We ran r²SCAN on Nb3Ru5B2 (P4/mbm, No. 127) and found that its ρ is 10.08 g/cm³, its decomposition energy (negative if stable) is -57 meV per atom, its cohesive energy of the solid is 6.83 eV/atom and its total DOS at the Fermi energy is 0.20 per eV per atom.
When RuSF2 (R-3m) is calculated with r²SCAN+rVV10, the E_form is -1.3 eV/atom.